Simulation summary

| Compound | System | Functional | Remark | Result |
|---|---|---|---|---|
| 4H-SiC(0001) surface with each outermost Si atom capped by a single H | reaction Si-H* + MoO2Cl2 → Si-(MoO2Cl2·H)*, slab cell with a surface area of 0.98 nm² | r2SCAN+rVV10 | on the hexagonally stacked one of this polytype's two terraces | H–Mo separation at the saddle point for the bond that forms 1.89 Å; O–Si separation at the saddle point for the bond that forms 2.13 Å; Si–H separation at the saddle point for the bond that breaks 1.70 Å; lower bound on the magnitude of the imaginary vibrational frequency at the transition state 192 1/cm; ΔE$_{ZPE}$ of the transition state with respect to the isolated reactants -0.01 eV |
| H-capped silicon (100)-(2×1) surface, one H on each atom of the dimers | reaction Si-H* + MoO2Cl2 → Si-(MoO2Cl2·H)*, slab cell with a surface area of 1.18 nm² | r2SCAN+rVV10 | - | H–Mo separation at the saddle point for the bond that forms 1.85 Å; O–Si separation at the saddle point for the bond that forms 1.96 Å; Si–H separation at the saddle point for the bond that breaks 1.66 Å; lower bound on the magnitude of the imaginary vibrational frequency at the transition state 81 1/cm |